Calculated properties

At the r2SCAN with semicore states level, an O atom (bonded to 2 In and 1 Zn at 1.90 to 2.09 Å) in low-density amorphous structure of InGaZnO4 at 5.53 grams per cubic centimetre (pristine structure from quench run 4) (remark: such values missed their lab check; a learned potential made the glass) shows a quadrupole coupling C_Q of ¹⁷O of 2.56 MHz.

According to a collision-limit estimate on PBE0-D3(BJ) with Lindemann falloff, the gas-phase reaction Al(N(CH3)2)2I → Al(N(CH3)2)(CH3N)I + CH3 (remark: not checked against measurements) has a log10 of an upper bound on the rate constant in s⁻¹ (300 °C, in 100 Pa of N2) of -12.2.

At the LAK on r2SCAN geometries level, a Ga atom (bonded to 4 O; 3.76 Å from the defect) at an O vacancy (charge 0; the missing O was bonded to 2 In and 1 Ga; nearest metals Ga at 1.5 Å, In at 1.8 Å, In at 2.5 Å, Ga at 3.4 Å and Zn at 3.5 Å) in amorphous InGaZnO_x (In/Ga/Zn molar ratio 3/1/2) (remark: such values missed their lab check; a learned potential made the glass) shows a quadrupole coupling C_Q of ⁷¹Ga of -8.9 MHz.

According to HSE06 on r2SCAN geometries, a Zn atom (bonded to 4 O; 3.23 Å from the defect) at an O vacancy (charge 0; the missing O was bonded to 2 In and 2 Zn; nearest metals In at 1.7 Å, Zn at 2.3 Å, In at 2.5 Å, Zn at 2.6 Å and Zn at 3.1 Å) in amorphous oxide of In and Zn in the atomic ratio 1:3 (remark: such values missed their lab check; a learned potential made the glass; it may ionize in a larger cell; includes a lasting rearrangement of the glass) has a quadrupole coupling C_Q of ⁶⁷Zn of 23.3 MHz.

According to ωB97M-V/SMD//B3LYP-D4 with 12 explicit outer waters, the aqueous half-reaction [MnCl3(H2O)3] + e⁻ ⇌ [MnCl3(H2O)2]⁻ + H2O (remark: the method's mean absolute error on like measurements is 0.19 V) has a standard reduction potential vs SHE of 1.41 V.

According to HSE06 on r2SCAN geometries, an O atom (bonded to 1 In and 2 Ga; 3.02 Å from the defect) at an O vacancy holding one H (charge +1; as H on metal; the missing O was bonded to 1 Ga and 2 Zn; nearest metals Zn at 1.9 Å, Ga at 1.9 Å, Zn at 2.3 Å, Zn at 3.5 Å and In at 3.6 Å) in amorphous In-Ga-Zn oxide (In:Ga:Zn = 1:1:4) (remark: such values missed their lab check; a learned potential made the glass) has a quadrupole coupling C_Q of ¹⁷O of 5.32 MHz.

According to harmonic transition-state theory on optB88-vdW//rev-vdW-DF2, the reaction NiCp2* → Ni(cyclo[CCHCHCHCH])(Cp)* + H* on Ni/Si-terminated NiSi(111) precovered with 2.6 H per nm² (1.54 nm² cell) (remark: the same calculation in rev-vdW-DF2 missed its lab check on clean surfaces' barriers; any barrier to entering the layer is left out; may be too fast, as any rise to the separated fragments isn't counted) has a log10 of the reaction probability per collision from the gas (300 °C, if the layer doesn't block it) of -0.1.

According to DFT-r2SCAN, the Mo-doped (10-12)[1-210] symmetric tilt GB in hcp Ru (segregation site: most compressed Ru, boundary area per solute atom = 0.69 nm²) (remark: this method missed its lab check) has a segregation energy from a substitutional site in bulk Ru (negative if bound) of -0.02 eV.

According to DFT-HSE06, an In atom (bonded to 4 O at 2.08 to 2.12 Å; 4.0 Å from the defect's centre; 0.8 Å into the amorphous Al2O3 from the interface) at an O vacancy with added H (charge +3; 2.2 Å into the amorphous In3GaZn2O8 from the interface) in a stack of amorphous Al2O3 on amorphous In3GaZn2O8 (remark: one small model of the interface; includes a wider rearrangement of the stack; atoms move off their sites; the passivant doesn't stay bonded at the defect) has an intrinsic-atomic-orbital (IAO) charge of In (ground state) of 1.35 e.

At the optB86b-vdW on r2SCAN geometries level, vacancy-assisted ruthenium migration in hexagonal Zr in P63/mmc (substituting for Zr, as a complex with a vacant Zr site) (remark: the same calculation in r2SCAN missed its lab check on differences between solutes) shows an activation energy of diffusion with equilibrium vacancies of 2.79 eV and an activation energy of diffusion at a fixed vacancy concentration of 0.63 eV.

According to ωB97X-D3(BJ), gaseous Si(O)Me2⁻ (doublet, anion of: dimethyloxosilicon) has a Hirshfeld charge on the Si atom of 0.08 e, a Hirshfeld charge on the O atom of -0.61 e, a Hirshfeld charge on each methyl ligand of -0.23 e, a Hirshfeld spin population on the Si atom of 0.64, a Hirshfeld spin population on the O atom of 0.15 and a Hirshfeld spin population on each methyl ligand of 0.11.

According to DFT-r2SCAN, wurtzite ZnO co-doped with Li (4.17% of cation sites) and Ga (4.17% of cation sites) (zero stress, one Zn44Li2Ga2O48 special quasirandom structure (SQS), single-domain) (remark: the same calculation in r2SCAN+rVV10 missed its lab check) has a piezoelectric constant d33 of 11.6 pm/V, a piezoelectric constant d31 of -5.7 pm/V, a piezoelectric constant d15 of -12.6 pm/V and a piezoelectric constant d33,f of a clamped film (along c) of 5.92 pm/V.

At the scalar-relativistic Hartree-Fock level, a two-atom system of uncharged S and Ti in free space (pair energy minus the sum of the isolated-atom energies, lowest state found) (remark: not checked against measurements) shows an interaction energy (0.45 Å apart) of 1046.7 eV, an interaction energy (0.5 Å apart) of 787.1 eV, an interaction energy (0.6 Å apart) of 473.0 eV, an interaction energy (0.7 Å apart) of 304.2 eV, an interaction energy (0.8 Å apart) of 191.8 eV and an interaction energy (0.9 Å apart) of 119.0 eV.

At the RPBE on rescaled r2SCAN geometries level, a freestanding [110]-oriented nanowire, 1.25 nm in diameter, of tetragonal NbP in I41md (36 atoms per unit cell, composition Nb18P18) (remark: this method missed its lab check on elements' work functions; partly reconstructed from the ideal cut) shows a work function of 4.03 eV.

According to scalar-relativistic LDA, a two-atom system of uncharged C and Co in free space (pair energy minus the sum of the isolated-atom energies, lowest state found) (remark: not checked against measurements) has an interaction energy (0.35 Å apart) of 913.6 eV, an interaction energy (0.4 Å apart) of 652.1 eV, an interaction energy (0.45 Å apart) of 471.3 eV, an interaction energy (0.5 Å apart) of 340.2 eV, an interaction energy (0.6 Å apart) of 174.1 eV and an interaction energy (0.7 Å apart) of 88.20 eV.

According to r2SCAN-D4//ωB97X-D3(BJ), the gas-phase dissociative electron attachment e⁻ + MgH(OEt) → Mg(OEt) + H⁻ (remark: not checked against measurements) has a thermochemical threshold energy at 0 K of 2.15 eV.

According to DFT-HSE06, a Zr_Si center in β-Si3N4 in P63/m (charge -1, spin 1/2, about Cs symmetry, nucleus: Si with 4 N at 1.72 to 1.76 Å, 3.58 Å from the atom with the most spin, mean of 2 alike) (remark: the isotropic part lacks core polarization) has a principal ²⁹Si hyperfine value (smallest in size) of -4.15 MHz, a principal ²⁹Si hyperfine value (middle in size) of -4.64 MHz and a principal ²⁹Si hyperfine value (largest in size) of -5.80 MHz.

According to RPBE, the bcc Mo(110)/CsCl-type RuSi(110) interface (bottom layer named first, 11:6 surface-cell coincidence, residual strain ≤ 1.8%, close-packed rows at 9° to those of the preceding crystal) (remark: the same calculation in r2SCAN missed its lab check; an idealized interface) has a work of adhesion (between the lower Mo and the upper RuSi) of 3.31 J/m².

According to r2SCAN-D4//PBE0-D3(BJ), the gas-phase reaction AsCl2(OiPr) → AsCl2 + OiPr (remark: not checked against measurements) has a bond dissociation enthalpy at 298 K of 298.8 kJ/mol.

At the r2SCAN + Boltzmann transport level, hcp Ru(10-10) substrate with a thin melt-and-quench Si3N4 coating (coverage 46 atoms/nm², average of 2 configurations, top two substrate layers 0.78 Å apart as cut, 92 Å² surface cell) (remark: this method missed its lab check; a learned potential made the layer) shows a diffuseness 1 - p of electron scattering (share of drift momentum lost, 0 if specular) of 0.803, an added resistivity times thickness per surface of a thick film (averaged over current directions) of 5.43 μΩ cm nm, an added resistivity times thickness per surface of a thick film (current along [1-210]) of 7.25 μΩ cm nm and an added resistivity times thickness per surface of a thick film (current along [0001]) of 3.62 μΩ cm nm.

At the DFT-r2SCAN level, a Ga atom (bonded to 4 O; 3.02 Å from the defect) at an O vacancy (charge +2; the missing O was bonded to 1 In and 3 Zn; nearest metals Zn at 2.2 Å, In at 2.4 Å, Zn at 2.8 Å, Ga at 3.0 Å and Zn at 3.0 Å) in amorphous InGaZnO_x (In/Ga/Zn molar ratio 1/3/6) (remark: not checked against measurements; a learned potential made the glass; without the cell's charged background, about 0.2 eV higher per unit of positive charge; with the core hole its sign may differ) shows an initial-state Ga 1s binding-energy shift (relative to its element's mean in the defect-free film) of -0.12 eV and an initial-state Ga 1s binding-energy shift (relative to the same atom without the defect) of -0.11 eV.

According to r2SCAN+rVV10//rev-vdW-DF2, the reaction Al(CH3CH(CH2)CH3)F* → AlF* + CH3CH(CH2)CH3* on Al/Ir-terminated IrAl(110) (remark: the same calculation in rev-vdW-DF2 missed its lab check) has an activation barrier from the adsorbed reactant of 0.57 eV.

According to r2SCAN ΔSCF, C on S's site next to interstitial H in 2H-WS2 in P63/mmc (2H polytype, at the measured lattice, charge -1, atom: S with 3 W at 2.40 Å and 1 C at 2.77 Å, 2.8 Å from the defect) (remark: such values missed their lab check, which had only other elements) has a core-level S 2p binding-energy shift (relative to the perfect crystal) of -0.57 eV, an initial-state part of the S 2p shift (relative to the perfect crystal) of -0.58 eV and a final-state (screening) part of the S 2p shift (relative to the perfect crystal) of 0.01 eV.

At the DFT-r2SCAN level, an In atom (bonded to 6 O; 2.79 Å from the defect) at interstitial H (charge -1; as a hydroxyl; nearest metals Ga at 2.4 Å, Zn at 2.6 Å, In at 2.8 Å, In at 2.9 Å and Ga at 3.2 Å) in amorphous In-Ga-Zn oxide (In:Ga:Zn = 1:4:1) (remark: not checked against measurements; a learned potential made the glass; metals trap two of the electrons, and in HSE06 such forms are almost never as stable as charge +1; without the cell's charged background, about 0.2 eV higher per unit of positive charge; with the core hole its sign may differ) shows an initial-state In 1s binding-energy shift (relative to its element's mean in the defect-free film) of 0.00 eV and an initial-state In 1s binding-energy shift (relative to the same atom without the defect) of 0.06 eV.